CdZnS2 [P-4m2], -0.8% uniaxial strain along [001]
functional: HSE06
theoretical band gap: 2.4 eV

NiCuC₄N₄ [Cmcm]
functional: r2SCAN+rVV10
net moment: 0.1 μB/atom

Li7TaO6 [R3], +1.2% uniaxial strain along [0001]
functional: AM05
volume: 9 Å³/atom

CsRb₃TlBr₅ [P1]
functional: HSE12s
transverse speed of sound in a polycrystal: 1.278 km/s
elastic Debye temperature: 121.3 K

BaIrRhO₆ [P312], [0001] axis strained uniaxially by -1%
functional: rev-vdW-DF2
density of states within about 0.2 eV of the Fermi level: 0.647 states/eV per atom

Pb₄Zr₃O₁₀ [I4/mmm]
functional: WC
theoretical smallest direct gap: 2.081 eV

TaZr₃Mo₃Al [R3]
functional: PBEsol+DMFT
largest lasting moment of a d shell in the paramagnet: 0.163 μB
largest instantaneous moment of a d shell: 1.798 μB
mass enhancement of the quasiparticles: 1.077

MgAl₂Se₄ [I-42m], biaxially strained by +3% in the (001) plane, cell otherwise fixed
functional: r2SCAN
theoretical smallest direct gap: 2.504 eV

RuCd₂ [I4/mcm]
functional: r2SCAN
resistivity times mean free path, ρλ (in the basal plane): 13.54 10⁻¹⁶ Ω m²
resistivity times mean free path, ρλ (along c): 6.690 10⁻¹⁶ Ω m²

K₄ZnSb₂ [R-3m]
functional: HSE06
theoretical band gap: 1.5 eV

MoMn₂Pt [P4/mmm]
functional: optB88-vdW
remark: doubtful
net moment: 0.5 μB/atom

Sc₄Au₄SnGe₃ [P-43m]
functional: r2SCAN
density: 8.681 g/cm³
mean distance to the nearest neighbour: 2.710 Å
lattice constant a: 6.295 Å
mean distance from Sn to its 4 nearest neighbours: 2.773 Å
mean distance from Ge to its 4 nearest neighbours: 2.710 Å

Na₃H₂At [I4/mmm], -1% isotropic strain within the (001) plane
functional: PBEsol
lowest optical phonon at the zone centre (negative if imaginary): 60.97 cm⁻¹
mean electronic relative permittivity: 3.860
long-wavelength refractive index (mean over directions): 1.965
birefringence (extraordinary less ordinary index): 0.020

InGa₂BAs₄ [Pmm2]
functional: HSE06
theoretical smallest direct gap: 0.808 eV

Sr4Sb2O [I4mm]
functional: PET-OMat-S+D3(BJ) (machine-learned potential)
volume: 30 Å³/atom

Hf₂NbBi [P4/mmm]
functional: r2SCAN
volume: 21 Å³/atom